At the r2SCAN on HSE06 geometries level, C_{O} in B1 magnesium oxide (charge +3, spin 1/2, about Cs symmetry, nucleus: Mg with 5 O at 1.96 to 2.15 Å and 1 C at 2.19 Å, 2.19 Å from the atom with the most spin, mean of 2 alike) (remark: this charge is never the stable one; the isotropic part lacks core polarization) shows a ²⁵Mg isotropic hyperfine coupling constant of 0.19 MHz and an axial component b of the ²⁵Mg hyperfine tensor (A∥ = A_iso + 2b) of -0.60 MHz.
At the DD-PBE0 on HSE06 geometries level, Mg_{Si} in 4H-silicon carbide (4H polytype, charge +1, spin 3/2, on the quasi-cubic site of Si, about C3v symmetry, nucleus: Mg with 4 C at 2.11 to 2.16 Å, part of the defect, 2.11 Å from the atom with the most spin) (remark: the isotropic part lacks core polarization) shows a ²⁵Mg isotropic hyperfine coupling constant of 8.52 MHz and an axial component b of the ²⁵Mg hyperfine tensor (A∥ = A_iso + 2b) of 0.07 MHz.
At the HSE06 level, the (Mg_{Hf} + V_{O}) complex in monoclinic hafnium oxide (charge +1, spin 1/2, on the O site with 3 Hf at a mean 2.08 Å, about C1 symmetry, nucleus: Mg with 6 O at 2.07 to 2.18 Å, part of the defect, 2.18 Å from the atom with the most spin) (remark: this charge is never the stable one; the isotropic part lacks core polarization) shows a ²⁵Mg isotropic hyperfine coupling constant of 2.46 MHz and an axial component b of the ²⁵Mg hyperfine tensor (A∥ = A_iso + 2b) of -0.33 MHz.
At the HSE06 level, the (Mg_{Si} + H_{i}) complex in quartz (silica) (space group P3_221) (charge 0, spin 1/2, about C1 symmetry, nucleus: Mg with 4 O at 1.80 to 1.99 Å, part of the defect, 1.89 Å from the atom with the most spin) (remark: the isotropic part lacks core polarization) shows a ²⁵Mg isotropic hyperfine coupling constant of 4.78 MHz and an axial component b of the ²⁵Mg hyperfine tensor (A∥ = A_iso + 2b) of 0.14 MHz.